Simulation summary

r²SCAN gives Fe0.4Co0.25B0.35 metallic glass (remark: a learned potential made the glass; this method failed its lab check) a vibrational thermal conductivity at 300 K of 0.85 W/(m K).
r2SCAN+rVV10 predicts that amorphous aluminum lanthanum oxynitride (La/(Al+La) = 0.11, N/(N+O) = 0.43) (remark: a learned potential made the glass; this method failed its lab check; its conductivities tend to be low) has a Allen-Feldman thermal conductivity (600 K) of 1.47 W/(m K).